Computed values

| Formula | System | Functional | Remark | Result |
|---|---|---|---|---|
| (110)-oriented germanium in which every top surface atom carries one H atom | etch step (*Ge)(*GeH)2GeH + H2O(g) → (*Ge)(*GeH)GeH(OH) + *GeH2 (H2O breaking the Ge-Ge chain bond), cell area 1.36 nm² | r2SCAN+rVV10 | - | length of the new Ge-O bond in the product 1.81 Å; length of the new Ge-H bond in the product 1.53 Å |
| H-terminated Si₀.₅Ge₀.₅(100)-(2×1) with one H per dimer atom | etch step (*Si)2Ge(OH)2 + H2O(g) + H2O(g) → (*Si)Ge(OH)3 + *SiH + H2O(g) (H2O breaking the Ge-Si back bond, with a second H2O as the proton's relay; once the site has reacted with 1 H2O), Ge site, starting coordination 2 O (1.79, 1.81 Å) + 2 Si (2.40, 2.41 Å), rupture of the 2.40 Å bond, lateral cell area 1.22 nm² | r2SCAN+rVV10 | one random arrangement of the alloy | length of the new Ge-O bond in the product 1.79 Å; length of the new Si-H bond in the product 1.49 Å |